First-principles data

According to HSE06 on r2SCAN geometries, an O atom (bonded to 2 In, 1 Ga and 1 Zn; 3.47 Å from the defect) at interstitial H (charge +1; as a hydroxyl; nearest metals Zn at 2.2 Å, Ga at 2.3 Å, In at 2.4 Å, In at 2.6 Å and Zn at 2.7 Å) in amorphous InGaZnO$_4$ (a-InGaZnO$_4$) (remark: such values missed their lab check; a learned potential made the glass) has a quadrupole coupling C_Q of ¹⁷O of -1.68 MHz.